First-principles data

CH3N(CH)CH adsorbed on the Al/Ru-terminated RuAl(110) surface by r²SCAN+rVV10//rev-vdW-DF2 (remark: the same calculation in rev-vdW-DF2 missed its lab check; the slab's lower magnetic state isn't used) -> formation energy (against CH4(g), NH3(g) and H2(g)) 3.40 eV
CH2CHCH2 adsorbed on the Si-terminated NiSi2(111) surface precovered with 2.6 Si atoms/nm², lateral cell area: 1.15 nm² by optB88-vdW//rev-vdW-DF2 (remark: the same calculation in rev-vdW-DF2 missed its lab check on clean surfaces) -> formation energy (against CH4(g) and H2(g)) 2.31 eV, change in adsorption energy from the clean surface (positive if weaker) 0.18 eV
CH3CHI adsorbed on Ru(0001) precovered with 2,3-dimethylbutadiene at 1.3 molecules per nm², 1.59 nm² cell, dmbd: 2,3-dimethylbutadiene by r²SCAN+rVV10//rev-vdW-DF2 (remark: the same calculation in rev-vdW-DF2 missed its lab check on clean surfaces) -> formation energy (against CH4(g), HI(g) and H2(g)) 2.10 eV
SiH3SiH2 adsorbed on N(CH3)2-precovered Mo(321) with 3.6 N(CH3)2 per nm², lateral cell area: 1.11 nm² by RPBE//rev-vdW-DF2 (remark: the same calculation in rev-vdW-DF2 missed its lab check on clean surfaces; an adsorbed state may be short-lived) -> formation energy (against SiH4(g) and H2(g)) 0.68 eV
cyclo[CH2CH2CHCHCH]* on Al/Cu-terminated η2 CuAl (001) (cell axes b < c < a) by optB88-vdW//rev-vdW-DF2 (remark: the same calculation in rev-vdW-DF2 missed its lab check) -> formation energy (against CH4(g) and H2(g)) 3.83 eV
interstitial O near the interface of monoclinic HfO2(001) on amorphous SiO2, 0.3 Å into the monoclinic HfO2 from interface 2, bonded to 2 O at charge +2, bonded to 2 Hf + 1 Si at charge -2, Fermi level at the VBM of monoclinic HfO2, against O2 molecules by HISS (remark: one site in one model; not checked against measurements) -> formation energy (charge +2) -2.62 eV, formation energy (charge 0) 0.86 eV, formation energy (charge -1) 4.20 eV, formation energy (charge -2) 7.07 eV
Zr(CH3O) adsorbed on Al-terminated D023-ZrAl3(110) by RPBE//rev-vdW-DF2 (remark: the same calculation in rev-vdW-DF2 missed its lab check) -> formation energy (against Zr(s), CH4(g), H2O(g) and H2(g)) -0.40 eV
near-interface Si_C defect in SiO2/4H-SiC(11-20), 2.0 Å into the 4H-SiC from interface 1, at a site bonded to 4 Si, Fermi level at the VBM of 4H-SiC, against Si and graphite by HISS (remark: one site in one model; includes a wider rearrangement of the stack; not checked against measurements) -> formation energy (charge +2) 0.73 eV, formation energy (charge +1) 1.68 eV, formation energy (charge 0) 2.70 eV, formation energy (charge -1) 6.35 eV, formation energy (charge -2) 10.25 eV
adsorbed CH3CHI on Ir(111) bearing 1.9 preadsorbed 1,1,1,5,5,5-hexafluoroacetylacetonate (hfac) groups per nm², 1.61 nm² cell, hfac: hexafluoroacetylacetonate by RPBE//rev-vdW-DF2 (remark: the same calculation in rev-vdW-DF2 missed its lab check on clean surfaces) -> formation energy (against CH4(g), HI(g) and H2(g)) 2.86 eV
interstitial oxygen close to the interface of o-Hf0.5Zr0.5O2(100) with amorphous SiO2, 5.6 Å into the orthorhombic Hf0.5Zr0.5O2 from interface 2, bonded to 2 Hf + 1 O at charge 0, bonded to 2 Hf + 1 Zr at charge -2, Fermi level at the VBM of orthorhombic Hf0.5Zr0.5O2, against O2 molecules by HSE (remark: one site in one model; not checked against measurements) -> formation energy (charge 0) 1.60 eV, formation energy (charge -1) 4.48 eV, formation energy (charge -2) 6.24 eV
interstitial H near the interface of orthorhombic Hf0.5Zr0.5O2(100) on amorphous Al2O3, 3.6 Å into the amorphous Al2O3 from interface 1, bonded to 1 O at charge +1, bonded to 2 Al at charge -1, Fermi level at the VBM of orthorhombic Hf0.5Zr0.5O2, against H2 molecules by HISS (remark: one site in one model; includes a wider rearrangement of the stack; not checked against measurements) -> formation energy (charge +1) -3.73 eV
NH2NH adsorbed on a (211) rhodium surface already carrying 1.7 acetylacetonate groups per square nanometer, 1.78 nm² cell, acac: acetylacetonate by r²SCAN+rVV10//rev-vdW-DF2 (remark: the same calculation in rev-vdW-DF2 missed its lab check on clean surfaces; the slab's lower magnetic state isn't used) -> formation energy (against NH3(g) and H2(g)) 0.47 eV
SiHCl2 on CH3-covered C54 TiSi2(111) (Si-terminated, initially 10.3 CH3/nm²), lateral cell area: 1.36 nm² by r²SCAN+rVV10//rev-vdW-DF2 (remark: the same calculation in rev-vdW-DF2 missed its lab check on clean surfaces; the surface itself rearranges; includes a transfer of charge that depends on the cell, and is probably overstated; the layer has a lower arrangement that the search missed; may include a further rebuilding of the surface) -> formation energy (against HCl(g), SiH4(g) and H2(g)) -0.60 eV
Ga vacancy near the SiO2/GaN(1-100) interface, 4.3 Å into the GaN from interface 2, at a site bonded to 4 N, Fermi level at the VBM of GaN, against α-Ga by HSE (remark: one site in one model; the defect moves or rebonds away from this site; not converged with the cell's size; a hybrid's energy for a metal is a doubtful reference; not checked against measurements) -> formation energy (charge +4) 4.84 eV, formation energy (charge +3) 4.81 eV, formation energy (charge +2) 5.95 eV
SiH2CH3(ads) on CoSi2(111) (Si-term., 5.4 CH3/nm² preadsorbed), lateral cell area: 1.12 nm² by r²SCAN+rVV10//rev-vdW-DF2 (remark: the same calculation in rev-vdW-DF2 missed its lab check on clean surfaces; the surface itself rearranges) -> formation energy (against CH4(g), SiH4(g) and H2(g)) -0.56 eV, change in adsorption energy from the clean surface (positive if weaker) 0.18 eV
Al(CH3)2 adsorbed on the Al-terminated Al3Ta(110) surface precovered with 17.2 Al atoms/nm², lateral cell area: 1.4 nm² by rev-vdW-DF2 (remark: this method missed its lab check on clean surfaces) -> formation energy (against Al(s), CH4(g) and H2(g)) 0.66 eV, change in adsorption energy from the clean surface (positive if weaker) -0.01 eV
substitutional F at the O site in a-InGaZnO with In:Ga:Zn = 2:3:1, host O site with Ga/Zn/In/In neighbours originally at 1.86/2.05/2.10/2.30 Å, E_F at CB minimum, w.r.t. ½F2 and ½O2 by HSE06 (relaxed in HSE06) (remark: a learned potential made the glass; not checked against measurements; one site in one model) -> formation energy (charge +1) -0.86 eV
an O vacancy holding one H in amorphous In2O3 (in cells of 150 atoms), mean over 3 sites with 3 In around the site, Fermi level at the conduction band minimum, against ½O2 and ½H2 by HSE (remark: a learned potential made the glass; not checked against measurements) -> formation energy (charge +1) 2.27 eV
molybdenum on the aluminum site near the interface of a-Al2O3 on a-InGa3Zn2O8, 0.0 Å into the amorphous InGa3Zn2O8 from interface 1, at a site bonded to 5 O, Fermi level at the VBM of amorphous InGa3Zn2O8, against bcc Mo and fcc Al by HISS (remark: one site in one model; a hybrid's energy for a metal is a doubtful reference; not checked against measurements) -> formation energy (charge +3) -3.45 eV, formation energy (charge +2) -2.00 eV, formation energy (charge +1) 0.74 eV
SiH2Cl adsorbed on Si-terminated TaSi2(10-12) precovered with 7.9 CH3 per nm², 1.53 nm² cell by rev-vdW-DF2 (remark: this method missed its lab check on clean surfaces; the surface itself rearranges; the layer has a lower arrangement that the search missed) -> formation energy (against SiH4(g), HCl(g) and H2(g)) -1.49 eV, change in adsorption energy from the clean surface (positive if weaker) 0.27 eV
interstitial H near the a-La2O3/a-SiO2 interface, a-La2O3, 5.5 Å from interface 1, neighbours 1 La + 1 O at q = +2, 4 La at q = -1, E_F = VBM of a-La2O3, μ from the H2 molecule by HISS (remark: one site in one model; the H stays a proton, with its electrons on the stack's own atoms; not checked against measurements) -> formation energy (charge 0) 1.10 eV
Al(Me-amd) adsorbed on Al-terminated NiAl(100), Me-amd: N,N'-dimethylacetamidinate by RPBE//rev-vdW-DF2 (remark: the same calculation in rev-vdW-DF2 missed its lab check) -> formation energy (against Al(s), CH4(g), NH3(g) and H2(g)) 3.85 eV
oxygen adatom on Si-terminated Mo3Si(110) bearing 14.8 preadsorbed Si atoms per square nanometre, lateral cell area: 1.35 nm² by optB88-vdW//rev-vdW-DF2 (remark: the same calculation in rev-vdW-DF2 missed its lab check on clean surfaces; the surface itself rearranges; the layer has a lower arrangement that the search missed) -> formation energy (against H2O(g) and H2(g)) -1.92 eV, change in adsorption energy from the clean surface (positive if weaker) -1.16 eV
SiH3 adsorbed on Si-terminated tetragonal MoSi2(112) precovered with 3.6 (Cp) per nm², lateral cell area: 1.65 nm² by rev-vdW-DF2 (remark: this method missed its lab check on clean surfaces; the layer rearranges into a higher form than its reference, and a lower one may exist; the search may have missed a lower arrangement of the layer) -> formation energy (against SiH4(g) and H2(g)) -0.23 eV
H_i in the interfacial region of SiO2 on Ge(001), 2.4 Å into the amorphous SiO2 from interface 2, bonded to 1 O at charge +1, bonded to 1 H at charge -1, Fermi level at the VBM of Ge, against H2 molecules by HSE (remark: one site in one model; the defect moves or rebonds away from this site; not checked against measurements) -> formation energy (charge 0) 0.80 eV, formation energy (charge -1) 0.66 eV
adsorbed H atom on δ-phase Ni2Si(100) (setting b < a < c) with Ni termination and a precoverage of 5.7 I per nm², lateral cell area: 1.05 nm² by r²SCAN+rVV10//rev-vdW-DF2 (remark: the same calculation in rev-vdW-DF2 missed its lab check on clean surfaces) -> formation energy (against H2(g)) -0.40 eV, change in adsorption energy from the clean surface (positive if weaker) -0.06 eV
near-interface sodium interstitial in SiO2/Si(001) model 2, 0.3 Å into the amorphous SiO2 from interface 1, bonded to 5 O at charge +1, Fermi level at the VBM of Si, against bcc Na by HSE (remark: one site in one model; a hybrid's energy for a metal is a doubtful reference; not checked against measurements) -> formation energy (charge +1) -1.96 eV
interstitial H in the near-interface region of the Al2O3/In-terminated InP(001) system, 1.7 Å into the InP from interface 2, the lower cation-terminated (001) face of InP against Al2O3, bonded to 1 P at charge +1, bonded to 1 P at charge -1, Fermi level at the VBM of InP, against H2 molecules by r²SCAN (remark: one site in one model; its depth differs with its charge; not checked against measurements) -> formation energy (charge -1) 1.95 eV
Al(N(CH3)2) adsorbed on Al-terminated Ni2Al3(10-11) by r²SCAN+rVV10//rev-vdW-DF2 (remark: the same calculation in rev-vdW-DF2 missed its lab check) -> formation energy (against Al(s), CH4(g), NH3(g) and H2(g)) 0.98 eV